Computed values

Sc2NO [R-3m], W_Sc defect, sublattice concentration 1/26
functional: PET-OMAD-S (machine-learned potential)
substitution energy E_sub: 4.37 eV

TaZr3Ca4N8 [R-3m], W_Zr defect, sublattice concentration 1/6
functional: r2SCAN
substitution energy E_sub: 3.93 eV

α-quartz silica, Be_Si defect, sublattice concentration 1/9
functional: MACE-MPA-0 (machine-learned potential)
remark: doubtful
substitution energy E_sub: 5.85 eV

GaMnGe [P4/nmm], Ti_Mn defect, sublattice concentration 1/8
functional: PBEsol
substitution energy E_sub: -0.54 eV

LaO2 [P-1], Cl_O defect (site 3 of 3), sublattice concentration 1/18
functional: BEEF-vdW
remark: doubtful: it includes the strain energy of another functional's geometry
substitution energy E_sub: -0.54 eV

GaZn3Sr [I4mm], Ge_Ga defect, sublattice concentration 1/5
functional: r2SCAN+D3(BJ)
substitution energy E_sub: -0.32 eV

Ag2Cu3In [P3m1], Mg substituting for Ag (site 3 of 4), 1 in 16
functional: r2SCAN
substitution energy E_sub: -0.52 eV

WCrN2 [Cm], Mn_Cr defect, sublattice concentration 1/8
functional: SOGGA
remark: doubtful: it includes the strain energy of another functional's geometry
substitution energy E_sub: 0.24 eV